Computed values

P substituting for Se (site 2 of 3) in Ga4Se3S [P3m1] (1 in 12) was studied in LDA (remark: doubtful: it includes the strain energy of another functional's geometry), where its substitution energy E_sub equals 1.49 eV.